Computed values

a-InGaZnO4 cooled at a rate of 3 × 10¹² K/s, In atom (with a share of the trapped electrons; neighbours O at 2.15, 2.17, 2.17, 2.21 and 2.38 Å; nearest metal Ga at 2.53 Å; 4.04 Å from the defect) at interstitial H (charge -1; as a hydroxyl; nearest metals Ga at 2.4 Å, Ga at 2.4 Å, Zn at 2.5 Å, In at 3.1 Å and In at 3.2 Å) by r²SCAN (remark: not checked against measurements; a learned potential made the glass; metals trap two of the electrons, and in HSE06 such forms are almost never as stable as charge +1; includes a lasting rearrangement of the glass; without the cell's charged background, about 0.2 eV higher per unit of positive charge; with the core hole its sign may differ) → In 1s binding energy shift without final-state effects, relative to the In average in the defect-free film -0.19 eV, initial-state contribution to the In 1s binding energy shift, referenced to the same atom with no defect present -0.28 eV